Simulation summary

[MEAM (force field)] hexagonal Ni3FeCo4 [P-6m2, No. 187]: elastic constant C44 = 82.97 GPa, highest zone-centre vibration of the computed cell = 308.2 cm⁻¹, energy of mixing from CoNi and CoFe in the P-6m2 structure = -10.30 meV/atom, Poisson's ratio (Hill average) = 0.321, longitudinal speed of sound in a polycrystal = 6.178 km/s, transverse speed of sound in a polycrystal = 3.174 km/s
[GGA-PBEsol] rhombohedral Mg3V2O8 (magnesium orthovanadate) [R-3m, No. 166]: elastic constant C44 = 66.46 GPa, Poisson's ratio (Hill average) = 0.269, longitudinal speed of sound in a polycrystal = 7.639 km/s, transverse speed of sound in a polycrystal = 4.291 km/s, elastic Debye temperature = 640.0 K
[PET-OMat-S (machine-learned potential)] tetragonal AuNi2Hf2 [P4/mbm, No. 127]: elastic constant C44 = 78.65 GPa, Poisson's ratio (Hill average) = 0.328, longitudinal speed of sound in a polycrystal = 4.215 km/s, transverse speed of sound in a polycrystal = 2.134 km/s, elastic Debye temperature = 281.9 K
[PET-OMat-S (machine-learned potential)] SrCaAg [I4mm]: elastic constant C44 = 12.76 GPa, Poisson's ratio (Hill average) = 0.278, longitudinal speed of sound in a polycrystal = 3.130 km/s, transverse speed of sound in a polycrystal = 1.736 km/s, elastic Debye temperature = 176.9 K